[r2SCAN+rVV10] PdSiS2Te (C2/m, #12) (remark: doubtful): hole mass (harmonic mean over directions) = 6.445 m_e
[r²SCAN] Pb4MgSSe4 (I4/m, #87), at 1.5 GPa: hole mass (harmonic mean over directions) = 0.212 m_e
[GGA-PBEsol] ordered Ba0.5Sr0.5Nb2O6 (P2/m, #10) (remark: doubtful): hole mass (harmonic mean over directions) = 1.725 m_e
[r²SCAN] BaSrGeS4 (P21/m), -2.4% uniaxial strain along [100]: hole mass (harmonic mean over directions) = 0.734 m_e, energy relative to the unstrained cell = 1.956 meV/atom, uniaxial stress, positive in tension = -0.882 GPa
[GGA-PBEsol] AlIn2PAs2 (P3m1, #156), at 1.5 GPa: hole mass (harmonic mean over directions) = 0.118 m_e
[r²SCAN] Ga6AsSb5 (Pmm2) (remark: doubtful: the gap is so narrow that the bands may be inverted): hole mass (harmonic mean over directions) = 0.052 m_e
[HSE06+D3] SiH4 (I-43m, #217), -2.4% biaxial strain in the (111) plane, other dimensions held (remark: doubtful): hole mass (harmonic mean over directions) = 1.347 m_e
[v2-sregTM] Hg3SnS4 (P-43m, #215), +1% biaxial strain in the (001) plane (remark: doubtful): hole mass (harmonic mean over directions) = 1.054 m_e
[GGA-PBEsol] Pb5SrTe6 (C2/m, #12), +3% biaxial strain in the (001) plane: hole mass (harmonic mean over directions) = 0.216 m_e, energy relative to the unstrained cell = 9.941 meV/atom, mean in-plane stress, positive in tension = 1.540 GPa
[GGA-PBEsol] WNiSr2O6 (I4/m, #87), +1% uniaxial strain along [001] (remark: doubtful): hole mass (harmonic mean over directions) = 0.771 m_e
[GGA-PBEsol] Y2S3 (Fddd), +2% biaxial strain in the (001) plane: hole mass (harmonic mean over directions) = 0.549 m_e, energy relative to the unstrained cell = 5.697 meV/atom, mean in-plane stress, positive in tension = 1.949 GPa
[r²SCAN] NaAgI6 (P-1), +0.75% biaxial strain in the (001) plane (remark: doubtful): hole mass (harmonic mean over directions) = 0.978 m_e